With PBE bands matched to HSE06, with golden-rule ionisation and PBE phonon scattering in an energy-diffusion equation, we obtain for a 1.4 µm, 1×10¹⁵ cm⁻³ doped Ga₂AsP layer a field for a hole ionization rate of 10⁴ cm⁻¹ of 0.420 MV/cm.
Calculations on 1 µm of InP, doped to 1e15 cm⁻³ with PBE bands matched to HSE06, with golden-rule ionisation and PBE phonon scattering in an energy-diffusion equation yield a field for a hole ionization rate of 10⁴ cm⁻¹ of 0.392 MV/cm.
Calculations on a 1.4 µm, 1×10¹⁵ cm⁻³ doped Al₄AsSb₃ layer with PBE bands matched to HSE06, with golden-rule ionisation and PBE phonon scattering in an energy-diffusion equation yield a field for a hole ionization rate of 10⁴ cm⁻¹ of 0.439 MV/cm.